When a vanadium atom occupying a Cd lattice site in Cd3Se2S (space group Cc) (Wyckoff position 4a (0, 0.08, 0)) is calculated with HSE06, the (+1/0) CTL above the VBM is 1.38 eV and the (+1/0) CTL below the CBM is 0.31 eV.

When the (11-22) surface plane of SrGeWO6 (space group P312) (half a plane of O termination above O, half a plane of O and SrGeW) is calculated with r²SCAN, the E − E_VBM of occupied surface states is 0.75 eV and the mean in-plane tensile surface stress is 0.8 N/m.

When Na on C's site in C (space group Fd-3m) is calculated with r²SCAN with HSE06 band edges, the FWHM at 300 K of the luminescence from hole capture by a centre of charge -1 is 0.29 eV.

When antisite N on the Zn sublattice (N_{Zn}) in Zn2TaN3 (space group Cmc2_1) (host decomposition products as atomic reservoirs) is calculated with r²SCAN with HSE06 band edges, the defect formation energy at the valence band maximum (q = -3) is 13.50 eV.

We ran r²SCAN on the (10-10) surface plane of EuAl2Ge2 (space group P-3m1) (half a plane of Eu termination above AlGe) and found that its electron work function is 2.55 eV.

We ran HSE06 on the (311) surface plane of half-Heusler YAuSn (half a plane of Au termination above Sn, from the bulk band edges) and found that its ionization energy is 3.91 eV.

We ran r²SCAN+U on the (100) surface plane of NiV2O6·4H2O (space group C2/c) (O termination above VH, from the bulk band edges) and found that its ionization energy is 7.20 eV.

When the (001) surface of Sr2GdSbO6 (space group P21/c) (ending in O over 2 Sr, from the bulk band edges) is calculated with HSE06, the ionization energy is 5.29 eV.

We ran r²SCAN on a disordered solid solution of SrTb0.5Sc1.5S4 (space group Pnma) and found that its average Sc–S nearest-neighbor distance is 2.61 angstrom and its average Tb–S nearest-neighbor distance is 2.72 angstrom.

When a Cl atom occupying a S lattice site (Cl_{S}) in Ba3Sb2S7 (space group C2/c) (8f (0.25, 0.1, 0.63), growth conditions giving the lowest defect formation energy) is calculated with r²SCAN+rVV10 with HSE06 band edges (remark: further charges may be stable), the defect formation energy at the valence band maximum (q = +1) is -0.18 eV, the defect formation energy at the valence band maximum (q = 0) is 1.28 eV and the defect formation energy at the valence band maximum (q = -1) is 2.03 eV.

We ran r²SCAN on the (110) surface plane of ZrCu2Zn (space group Fm-3m) (ZrCu2Zn termination above ZrCu2Zn) and found that its specific surface energy is 1.82 J m-2.

We ran r²SCAN+rVV10 on the (101) surface of MgHgSn2As4 (space group I-4) (ending in half a plane of Hg over As and Sn and, on the other side, ending in half a plane of Hg over As and Mg) and found that its averaged surface energy E_surf is 0.69 J m-2 and its directionally averaged mean tensile surface stress f is 0.7 N/m.

When a C atom occupying an O lattice site (C_{O}) in Y2WO6 (space group P2_12_12_1) (4a site (0.18, 0.64, 0.82), most favorable growth conditions for the defect) is calculated with r²SCAN with HSE06 band edges (remark: further charges may be stable), the defect formation energy at the valence band maximum (q = +4) is -7.19 eV, the defect formation energy at the valence band maximum (q = +3) is -4.41 eV, the defect formation energy at the valence band maximum (q = +2) is -1.51 eV, the defect formation energy at the valence band maximum (q = +1) is 1.54 eV, the defect formation energy at the valence band maximum (q = 0) is 4.31 eV and the defect formation energy at the valence band maximum (q = -1) is 7.84 eV.

When the (010) surface of La2MgZnS5 (space group Cmc21) (ending in S over S) is calculated with r²SCAN, the specific surface energy is 0.62 J m-2.

We ran r²SCAN on the (111) surface plane of Au2P3 (space group C2/m) (half a plane of Au termination above P) and found that its specific surface energy is 0.65 J m-2.

We ran r²SCAN on the (110) surface plane of ordered Mg0.5Zn0.5S (space group Pmc2_1) (MgZnS2 termination above MgZnS2, from the bulk band edges) and found that its E_vac − E_CBM is 3.21 eV.

When interstitial H in BaHfSi3O9 (space group P-6c2) (in the growth that favours it most) is calculated with r²SCAN with HSE06 band edges, the ΔHf (EF = E_VBM + Eg/2) is 1.24 eV.

When a C atom occupying an O lattice site neighboring an O vacancy (C_{O}–V_{O}) in beta-Ga2O3 is calculated with PBE0, the (+2/0) CTL above the VBM is 3.18 eV and the (0/-2) CTL above the VBM is 4.12 eV.

When antisite Sc on the Na sublattice in double perovskite Cs2NaScF6 is calculated with r²SCAN with HSE06 band edges, the FWHM at 300 K of the luminescence from hole capture by a centre of charge +1 is 0.78 eV.

When the (0001) surface plane of rhombohedral CuTi2S4 (half a plane of Ti termination above Cu and 4 S) is calculated with r²SCAN, the specific surface energy is 0.86 J m-2.

When the (11-1) surface plane of TiVO4 (space group P2_1/c) (O termination above TiVO2) is calculated with r²SCAN+U, the change in distance of the outermost O atoms from the slab midplane on relaxation is 0.01 angstrom.

When the (010) surface plane of SrCa3IrO6 (space group C2) (Ca2O2 termination above Ca, from the bulk band edges) is calculated with r²SCAN, the ionization energy is 3.32 eV.

When N on O's site in NaBa3TaO6 (space group R-3c) is calculated with DD-RSH-CAM (remark: further charges may be stable), the (+3/+2) CTL above the VBM is 1.56 eV, the (+3/+2) CTL below the CBM is 4.77 eV, the (+2/+1) CTL above the VBM is 2.62 eV, the (+2/+1) CTL below the CBM is 3.72 eV, the (+1/0) CTL above the VBM is 2.74 eV and the (+1/0) CTL below the CBM is 3.60 eV.

When a substitutional S atom neighboring a substitutional Se atom (S_{Si}–Se_{Si}) in Si is calculated with HSE06, the binding energy (Fermi energy at the valence band edge, energy cost of separating the pair) is 0.97 eV, the binding energy (Fermi energy at mid-gap, energy cost of separating the pair) is 2.05 eV, the binding energy (Fermi energy at the conduction band edge, energy cost of separating the pair) is 2.08 eV and the binding energy (neutral pair from neutral constituents, energy cost of separating the pair) is 2.08 eV.